Calculated properties

formula; symmetry; case; functional; remark; result
titanium monosilicide; Cmmm, no. 65; uniaxial strain ε = +0.5% along [001]; r2SCAN meta-GGA; -; "maximum first-shell Si–neighbour separation r_max 2.813 Å; mean lateral strain ε_lat -0.170 %"
Ga2CuPt4La; R-3m, no. 166; -; DFT (PBEsol); -; calculated band gap E_g 0.0 eV
Zn4AuHf; P6/mmm, no. 191; uniaxial strain ε = -1.6% along [0001]; HSE06 hybrid DFT; -; density of states within about 0.2 eV of the Fermi energy 0.282 states/eV per atom
MgTaIr2; Fm-3m; -; HSE06 hybrid DFT; -; calculated band gap E_g 0.0 eV
Tl3Zn3Ag2; R32, no. 155; -; DFT (PBEsol); without LO-TO splitting; highest phonon wavenumber at q = 0 (without LO–TO splitting) 184 1/cm
N; Immm; -; MS0; doubtful; hole effective mass (harmonic mean over directions) 6.709 mₑ
ZrMnCoSn; F-43m; -; BEEF-vdW; -; min. optical phonon freq. at Γ (imag. as negative) 189.7 1/cm
HgMg4S2Te3; Cm, no. 8; -; LAK; -; effective mass of electrons 0.27 mₑ
BaSrAgBi; F-43m; -1% biaxial strain in the (111) plane; r2SCAN meta-GGA; -; V/N 34 Å^3/atom
Rh2MnY; Pmmm, no. 47; -; DFT (PBEsol); -; V/N 16 Å^3/atom
C8H21NO4S; P-1, no. 2; -; HSE06+D3(BJ); -; calculated band gap E_g 7.6 eV
ZrTi2MoZn2; Cmmm; +3% uniaxial strain along [001], other dimensions held; DFT (PBEsol); -; "density of states within about 0.2 eV of the Fermi energy 0.900 states/eV per atom; E_strained − E_unstrained 8.382 meV atom⁻¹; uniaxial stress (tension positive) 5.190 GPa"